We ran v2-sregTM on MgLaGa₂Al(1 0 0) [I-4m2] (4.3 Å slab) (remark: doubtful) and found that its workfunction is 3.59 eV.
When Cr₂RhN(11-20) [R3m] (8.0 Å slab) is calculated with DFT-PBEsol, the density of electronic states g(E) within roughly 0.2 eV on either side of the Fermi level is 1.141 states/eV per atom.
We ran DFT-r2SCAN on ordered Zn₀.₆Cd₀.₂Hg₀.₂Se₀.₂Te₀.₈ [Pm] and found that its electron effective mass is 0.07 m_0.
We ran DFT-r2SCAN on Li₃LaAg₂Au₂ [C2/m] (remark: doubtful: it includes the strain energy of another functional's geometry) and found that its alloy formation enthalpy from the R-3m parent compounds Li₃LaAg₄ and Li₃LaAu₄ is -48.46 meV/atom.